crystal  space group  method  remark  net magnetic moment [μB/atom]
Sr5CuIn2  Ima2  r²SCAN  -  0.03
Ta8Nb8InSe6S  Cm  r2SCAN+rVV10  -  0.00
Ga2BiSb  I-42d  r2SCAN+rVV10  -  0.00
ErCo3Si2  P6_3/mmc  r²SCAN  4f moments left out  0.00
CsZnScS3  Cmcm  r2SCAN+rVV10  -  0.00
TlF3·H2O  Cm  r2SCAN+rVV10  -  0.00
KAg3GaTa3O12  R-3  r²SCAN  -  0.10
W9Au6Si16  I4/mmm  r²SCAN  -  0.00